Calculated properties

## wurtzite GaN (P63mc), P on N's site next to S on N's site, charge +1, C1 symmetry
PBEsol at r²SCAN's lattice results
mean separation of the defect's phosphorus atom from 4 neighbouring gallium atoms: 2.198 angstrom

## monoclinic HfO2 (P21/c), Si on Hf's site next to Ta on Hf's site, charge 0, C1 symmetry, local vibrational mode: the highest of 2, mainly a stretch of O-Si
RPBE at r²SCAN's lattice results
remark: its lab check passed, but had no case like this
ν_harm: 834 cm⁻¹

## delafossite CoPtO₂
DFT (r2SCAN) results
remark: not checked against measurements
ballistic conductance per unit area across the (0001) plane: 0.00890 ×10¹⁵ S/m²
ballistic conductance per unit area across the (101̄0) plane: 0.413 ×10¹⁵ S/m²
ballistic conductance per unit area across the (112̄0) plane: 0.448 ×10¹⁵ S/m²
ballistic conductance per unit area across the (101̄1) plane: 0.409 ×10¹⁵ S/m²
mean ballistic G/A, averaged over all planes: 0.339 ×10¹⁵ S/m²

## Ca:Hf₀.₅Zr₀.₅O₂, monoclinic P21/c, with Ca on 3.12% of cation sites, compensating V_O on 1.56% and uncompensated V_O on 1.56% of O sites, stress-free, one quasi-random Zr16Hf15CaO62 cell
DFT (PBEsol) results
remark: not checked against measurements
mean static k value at fixed strain: 19.4
ε∞ (mean): 5.28
smallest principal component of the clamped static dielectric tensor: 16.2
middle principal static relative permittivity at fixed strain: 20.2
greatest principal value of the static relative permittivity tensor at zero strain change: 21.8

## α-cristobalite SiO₂(101) slab bearing 4.9 single silanols (≡Si-OH) per square nanometer of surface, band of the O-H stretch of weakly hydrogen-bonded OH bonded to Si (the higher in wavenumber of 2 such; 4 modes per cell), 1.6 nm² cell
DFT (PBEsol) results
average length of the stretching bonds: 0.979 angstrom

## W(110)/a-Al₂O₃/W(110) stack with 6.2 extra O atoms per nm², W atom (bonded to 1 H at 1.76 Å and 10 W at 2.62 to 3.21 Å; bonded to the added H; in the electrode's outer plane) at H on O's site (1.5 Å into the amorphous Al2O3 from the electrode's outer plane) in a stack
PBEsol ΔSCF on r²SCAN geometries results
remark: atoms' shifts narrowly missed their lab check; one small model of the interface; the stack has a lower, rebuilt form; includes a wider rearrangement of the stack; atoms move off their sites
W 4f core-level shift relative to the same atom in the defect-free structure: -0.46 eV
contribution of initial-state effects to the tungsten 4f XPS shift compared with the same atom without the defect: -0.52 eV
final-state contribution to the W 4f core-level shift relative to the same atom without the defect: 0.06 eV

## orthorhombic Ta₃N₅, Se substitutional on N, on the 8f site with 3 Ta neighbours at a mean 2.01 Å, with the pure elements as reservoirs
hybrid DFT (HSE06) results
remark: not checked against measurements
defect formation energy E^f for a mid-gap Fermi level: 1.59 eV
stable charge state q at midgap EF: 1 e
formation energy at the VBM for charge state +3: -1.67 eV
formation energy at the VBM for charge state +1: 0.46 eV

## InGaZnO₄ (P2/m), Al substitutional on Zn complexed with a Li substitutional on Zn, with its cations ordered, net spin 1 μB at charge +1 and 0 μB at charge 0
HISS + one-dimensional multiphonon theory with HSE06 coupling results
remark: from an extrapolated curve; other routes probably dominate; such values missed their lab check badly, and real capture can be far faster
direct MPE hole capture cross section at 300 K (initial charge 0): 3.7e-18 cm²

## amorphous Ga-Zn oxide (Ga:Zn = 1:1), O atom (bonded to 1 Ga and 3 Zn; 2.57 Å from the defect) at an O vacancy (charge 0; the missing O was bonded to 2 Ga and 2 Zn; nearest metals Ga at 1.2 Å, Ga at 1.6 Å, Zn at 2.4 Å, Zn at 2.4 Å and Zn at 3.4 Å)
LAK on r²SCAN geometries results
remark: such values missed their lab check; a learned potential made the glass
NQCC C_Q for ¹⁷O: -3.01 MHz

## unmodified aluminum (111), ordered monolayer of the alkyne C8H6 (R-C≡CH → RCC* + ½ H2, R = phenyl), 4.84 molecules per nm², 2 per cell
rev-vdW-DF2 results
remark: not checked against measurements; a thicker slab binds a little more weakly
ΔE_rxn per molecule (vs uncoated surface + gas, negative if favourable): -0.89 eV
energy change per unit area on reaction of the gas with the uncoated surface (negative if energy is released): -4.3 eV/nm²

## non-crystalline In–Ga–Zn oxide with [In]:[Ga]:[Zn] = 2:3:1, Ga atom (neighbours O at 1.88, 1.91, 1.98 and 2.06 Å; H at 1.70 Å; nearest metal Ga at 3.25 Å; 1.7 Å from the defect) at interstitial H (charge -1; as H on metal; nearest metals Ga at 1.7 Å, In at 2.2 Å, Ga at 2.8 Å, Zn at 2.9 Å and In at 3.0 Å)
DFT (r2SCAN) results
remark: not checked against measurements; a learned potential made the glass; usually not the lowest form at this charge; includes a lasting rearrangement of the glass; without the cell's charged background, about 0.2 eV higher per unit of positive charge; with the core hole its sign may differ
initial-state gallium 1s core-electron binding energy minus its mean value in the film without defects: 0.05 eV
Ga 1s binding energy shift in the initial-state approximation, relative to the same atom without the defect: 0.15 eV

## diffusion of the F interstitial or interstitialcy along the (11-22) twin boundary in WC-type TaN
DFT (r2SCAN) results
remark: not checked against measurements
defect segregation energy, E_seg, from the TaN bulk to the boundary (negative for attraction): -4.64 eV

## CdTe (F4̄3m), Te vacancy at the Te-core 30° Shockley partial, Burgers vector 1/6⟨112⟩, line along ⟨110⟩, glide plane (111), lowest core structure found, one defect per 18.5 Å of line
HSE06 on r²SCAN geometries results
remark: not checked against measurements
thermodynamically stable defect charge state at the core, EF at 57% of the band gap above the VBM: 2 e
lowest-formation-energy charge state in the bulk crystal, EF − EV = 57% of Eg: 2 e
(+2/0) transition level above the bulk valence band maximum for the defect in bulk material: 1.12 eV

## free monolayer of h-BN, one impact of a neutral 50 eV Ar atom, incident at 75° from the normal, on a line that passes 1.75 Å from N at the top and 1.78 Å from B at the top, slab at 0 K, depths below the host's highest atom, negative above it
r²SCAN molecular dynamics results
remark: one trajectory, not a mean
potential energy change ΔV at 108.9 fs along the trajectory: 1.95 eV
potential energy change ΔV at 149.2 fs along the trajectory: 1.98 eV

## sinoite (Si₂N₂O), F substitutional on O complexed with a P substitutional on Si, charge +1, spin 1/2, about C1 symmetry, nucleus: O with 2 Si at 1.61 to 1.63 Å, 4.11 Å from the atom with the most spin
DD-PBE0 on HSE06 geometries results
a_iso(¹⁷O): -3.78 MHz
electron–nuclear dipolar coupling constant T for ¹⁷O (A∥ = A_iso + 2T): -1.00 MHz
CQ(¹⁷O): -5.59 MHz
site spin magnetisation (Voronoi-cell integration): 0.006 electrons

## aqueous [Ru(C2H4NO2)3], octahedral, doublet, ligand bound by 3 amine N and 3 carboxyl O; ligand, in any protonation state: glycinate
ωB97M-V/SMD//B3LYP-D4 with 12 explicit outer waters results
Σq_IAO(outer H2O): -0.19 e